Compound; Case; Theory; Remark; Defect effective U parameter centered on charge state 0 [eV]
interstitial oxygen near the 4H-SiC(11-20)/SiO2 interface; 1.7 Å into the 4H-SiC from interface 2, bonded to 3 Si at charge +2, bonded to 1 C + 1 Si at charge -2; DFT (r2SCAN); "one site in one model; includes a wider rearrangement of the stack; the defect moves or rebonds away from this site; the same calculation in HSE06 missed its lab check"; 2.43